crystal, symmetry, system, method, remark, result
amorphous Ga2O3, -, "Ga atom (with a share of the trapped electrons; neighbours O at 1.85, 1.93 and 1.99 Å; nearest metal Ga at 2.47 Å; 1.46 Å from the defect) at an O vacancy with one H 2.4 Å away (charge -1; as H on metal; the missing O was bonded to 4 Ga; the metals nearest to the vacant site are Ga at 1.2 Å, Ga at 1.5 Å, Ga at 3.2 Å, Ga at 3.4 Å and Ga at 3.4 Å)", r²SCAN, such values missed their lab check; a learned potential made the glass; metals trap two of the electrons, C_Q(⁷¹Ga) 25.2 MHz; electric field gradient asymmetry parameter 0.44
α-cristobalite SiO₂(101) terminated by 4.9 non-geminal single silanol groups per nm², -, "reaction O-Ga(NMe2)2* + H → O-Ga(NMe2)(NMeCH2)* + H2 (hydrogen abstraction by a radical; following O-H* + Ga(NMe2)3 → O-Ga(NMe2)2* + HNMe2; the grafted Ga is bonded to one O and one OH of the surface), 1.63 nm² surface cell", RPBE//r²SCAN+rVV10, not checked against measurements, activation energy from the adsorbed state -0.03 eV; TS energy vs. separated reactants 0.02 eV; reverse activation energy from the adsorbed products 0.64 eV
otherwise H-covered Si(110), -, "band of the Ge-H stretch of GeH2 bonded to Ge and Si (2 modes per cell) at the reacting site after the step Ge2H6(g) → Ge2H5* + H* (at two bonded surface atoms (bare Si and bare Si)), 1.3 nm² cell", GGA-PBEsol, the product may have lower forms, d_avg of the bonds involved in the stretching mode 1.540 Å
gaseous YEt2(NH2), -, name: amidodiethylyttrium, ωB97M-V//ωB97X-D3(BJ), -, energy of the rearranged cation relative to the cation at the neutral geometry -0.81 eV
hexagonal SiC (carborundum), P6₃mc, "Ga_Si at the C-core 90° Shockley partial in the basal plane, 4H polytype, Burgers vector 1/3⟨1-100⟩, line along ⟨11-20⟩, glide plane (0001), core structure: glide set, with the single-period reconstruction, one defect per 12.3 Å of line", r²SCAN, -, "Ga nearest-neighbour distance at the dislocation core (q = -1) 2.00 Å; Löwdin atomic charge of Ga at the dislocation core (defect charge state -1) 0.54 e; core-centre distance of the minimum-energy site, charge -1 3.1 Å; ΔV/V (Voronoi) of its most favorable site in the clean core (q = -1) 6.3 %"
WSe2, -, "recoiling W atom, 2H polytype, bonded to 6 Se, 150-atom cell at 0 K, at r2SCAN+rVV10's lattice, kicked along [1 -0.71 -0.29 -0.73], 24° from pointing at a bonded neighbour, on a line that passes 1.0 Å from the Se atom 2.3 Å ahead, one trajectory after a recoil of 27.1 eV", RPBE on r²SCAN geometries, not checked against measurements, "highest potential energy of any trajectory frame, referenced to the ideal crystal 20.09 eV"
TiN(001)/amorphous Al₂O₃/TiN(001) with an excess of 5.2 O atoms nm⁻², -, added O atom (bonded to 1 Al at 1.70 Å and 1 Ti at 1.75 Å with an angle of 119°; 1.7 Å into the amorphous Al2O3 from the electrode's outer plane) at interstitial O (1.7 Å into the amorphous Al2O3 from the electrode's outer plane) in a stack, r²SCAN ΔSCF, "atoms' shifts narrowly missed their lab check; one small model of the interface; the stack has a lower, rebuilt form; includes a wider rearrangement of the stack; atoms move off their sites; the shift's zero is unsure by a few tenths of an eV", ΔE_B(O 1s) relative to the mean E_B 3 to 5.5 Å from the metal in amorphous Al₂O₃ without the defect -1.07 eV
ZrSi2, Cmcm, "Ga migration by the vacancy mechanism, on Si's site, paired with a vacancy of Si, axes c < a < b", r²SCAN, not checked against measurements; activation energies built on it missed their lab check, "migration energy in the (010) plane 1.34 eV; upper bound on the 3D migration barrier 1.86 eV; E_saddle,max (solute hops) − E_min (solute–vacancy pair) 1.00 eV"
a shorted capacitor of polar (Pca21) Hf0.5Zr0.5O2 (001) between Ti-ended TiN(111) electrodes, -, "8 cation planes thick, ordered alloy, rock-salt TiN strained to fit the film, abrupt single-domain model, polarization counted from cubic fluorite, with La in place of all the outermost cations and 1/2 O removed for each outermost cation at its top interface", r²SCAN+rVV10, not checked against measurements; sensitive to spin, "Φ_Bn(P↑) − Φ_Bn(P↓), averaged over both interfaces -0.13 eV"
clean p(2×2)-reconstructed Si₀.₅Ge₀.₅(100) surface with asymmetric dimers, -, "C atom (bonded to H and 2 O) of intact adsorbed HCOOH, surface concentration Γ = 0.82 nm⁻²", PBEsol ΔSCF on r²SCAN+rVV10 geometries, "one random arrangement of the alloy; less sure, as electrons probably drifted into a level that the hole pulls down", BE(C 1s) relative to E_vac of the surface prior to adsorption (single-line experimental calibration) 292.86 eV
gaseous Ti(C11H21Si2)2(NH2) (C11H21Si2 has SMILES C[Si](C)(C)c1cc[c-]([Si](C)(C)C)c1), -, "from the crystal with space group P21/c, 4 formula units per primitive cell", rev-vdW-DF2, -, dipole moment 0.19 D; ⟨Ti–N⟩ 1.953 Å; ⟨Ti–C⟩ 2.374 Å
pristine GaAs (110) facet, -, "surface Ga atom (bonded to 3 As, and to N of the adsorbate; 0.2 Å below the adsorbate-free surface's top heavy atom; one of 2 alike) beside intact adsorbed Zr(NMe2)4, surface concentration Γ = 0.74 nm⁻²", HSE06 ΔSCF on r²SCAN+rVV10 geometries, "its lab check passed, but had no case like this; its calibration, in a metal, may not carry over", BE(Ga 2p3/2) relative to E_vac of the surface prior to adsorption (single-line experimental calibration) 1121.84 eV
adsorbate-free TiN(100), -, "one impact of a neutral 25 eV Xe atom, incident along the normal, aimed at a point 0.1 Å from the highest Ti atom, on a line that passes 0.10 Å from Ti 0.2 Å below the top and 0.10 Å from N 2.2 Å below the top, slab at 0 K", r²SCAN molecular dynamics, "one trajectory, not a mean", "Xe projectile depth at deepest penetration (from the topmost host atom, positive downward) -0.99 Å; r_min(projectile–N) over the trajectory 2.55 Å; r_min(projectile–Ti) over the trajectory 1.93 Å; maximum recoil energy of any Ti target atom 7.82 eV; maximum recoil energy of any N target atom 2.13 eV"
wurtzite gallium mononitride, -, "vacancy–iron defect pair (V(N)–Fe(Ga)), lowest-energy configuration for each charge state", DD-r²SCAN, not checked against measurements, "lowest principal elastic dipole moment at charge 0 (positive sign: defect expands the lattice) -4.6 eV; middle principal value of the elastic dipole tensor P_ij at q = 0 (positive = expands the crystal) -1.6 eV; elastic dipole tensor, max. principal value (q = 0, > 0 for expansion) -1.5 eV"
orthorhombic Pca2₁ Hf₀.₅Zr₀.₅O₂, -, "(011) epitaxial film, 0% biaxial strain, alloy modeled by one Hf₁₆Zr₁₆O₆₄ SQS, polarization reversal of 32 formula units along the lowest path found without constraints", r²SCAN+rVV10, not checked against measurements, "transition-state energy for polarization switching, relative to the initial polar state 56.4 meV per formula unit"
amorphous In-Ga-Zn-O (In:Ga:Zn = 2:3:1), -, "O atom (neighbours Ga at 1.84 Å (which has 4 O), Ga at 1.87 Å (4 O), In at 2.17 Å (5 O); 2.86 Å from the defect) at an O vacancy (charge +2; the missing O was bonded to 2 Ga and 1 Zn; nearest metals Zn at 2.2 Å, In at 2.5 Å, Ga at 2.7 Å, Ga at 3.0 Å and Zn at 3.2 Å), 1 eV broadening, energies calibrated against the measured ZnO peak", LAK with a full core hole on r²SCAN geometries, not checked against measurements; a learned potential made the glass, O K-edge σ_abs at peak 1 of 3 1.26 Mb; O K-edge XAS peak cross-section (peak 2 of 3) 0.40 Mb; absolute height of the 3rd of 3 oxygen K-edge absorption peaks 0.36 Mb